At the PBEsol level, Cd(Ag) (next to 6 Ag and 6 Co) in Co5Ag2Cu [P3m1] (with 12.5% cadmium) shows a density of states within about 0.4 eV of the Fermi energy of 0.878 states/eV per atom, a spin polarisation near the Fermi level of -58.33 %, a total spin magnetic moment of the cell of 32.3 μB and a maximum local spin moment of 1.720 μB.
According to HSE06, the (100) NaLiTe surface [P4/nmm] (6.7 Å thick) has an average nearest-neighbor distance of 2.787 angstrom, a slab thickness between the outermost nuclei of 4.558 angstrom and a smallest interatomic separation of 2.609 angstrom.
At the MACE-MPA-0 (machine-learned potential) level, neutral Va(S) (site 1 of 5) in MgZn5S5Se [P3m1] (pure-element reservoirs, 36-atom supercell) shows a defect formation enthalpy ΔHf of 3.7 eV.
According to OFR2, MgPt2In [I4/mmm] has a density of states within about 0.2 eV of the Fermi energy of 0.267 states/eV per atom and a mean Fermi velocity ⟨vF⟩ of 9.412 10⁵ m/s.